Simulation summary

According to optB88-vdW, LiLuPdGe [F-43m] has a computed maximum gap around the Fermi energy of 0.415 eV and a computed E$_{LUMO}$ − E$_{HOMO}$ of 0.415 eV.
According to optB88-vdW, Lu substituting for Sc in ScCrS3 [R-3] (1 in 6) has a computed maximum gap around the Fermi energy of 0.705 eV and a computed E$_{LUMO}$ − E$_{HOMO}$ of 0.705 eV.
According to HSE03, a neutral Ag interstitial in KAgHfF6 [P312] (27-atom cell) has a computed maximum gap around the Fermi energy of 2.979 eV, a computed E$_{LUMO}$ − E$_{HOMO}$ of 0.747 eV, a total magnetization of the cell of 1 Bohr magnetons and a largest atomic spin magnetic moment of 0.230 Bohr magnetons.
When undoped MgSiO3 (enstatite, Pbca) is measured, the band gap is 8.8 eV (300 K, normal-incidence specular reflectance). According to PBEsol, a Se atom occupying a Mg lattice site in MgSiO$_3$ ilmenite (on 1 of 14 sublattice sites) has a computed maximum gap around the Fermi energy of 2.359 eV and a computed E$_{LUMO}$ − E$_{HOMO}$ of 2.359 eV.
In experiments on undoped GaN (hexagonal, P63mc), the band gap is 3.4 eV. At the HSE06 level, Al substituting for Ga in rock-salt GaN [Fm-3m] (3.7% Al) shows a computed maximum gap around the Fermi energy of 2.031 eV and a computed E$_{LUMO}$ − E$_{HOMO}$ of 2.031 eV.
In the lab, undoped SiO2 (hexagonal, P3121) shows a band gap of 8.9 eV (direct). According to HSE06, a Mg atom occupying a Si lattice site in SiO$_2$ [#182] (25% Mg-doped) has a computed maximum gap around the Fermi energy of 5.330 eV, a computed E$_{LUMO}$ − E$_{HOMO}$ of 0.000 eV, a total magnetization of the cell of 2 Bohr magnetons and a largest atomic spin magnetic moment of 0.503 Bohr magnetons.
At the DD-RSH-CAM level, the neutral H interstitial in La$_2$Y$_3$LuO$_9$ [#156] (supercell of 45 atoms) shows a computed maximum gap around the Fermi energy of 4.568 eV, a computed E$_{LUMO}$ − E$_{HOMO}$ of 1.839 eV, a total magnetization of the cell of 1 Bohr magnetons and a largest atomic spin magnetic moment of 0.078 Bohr magnetons.
At the B1WC level, Be$_2$ZnTe$_3$ [#9] shows a computed maximum gap around the Fermi energy of 2.746 eV and a computed E$_{LUMO}$ − E$_{HOMO}$ of 2.746 eV.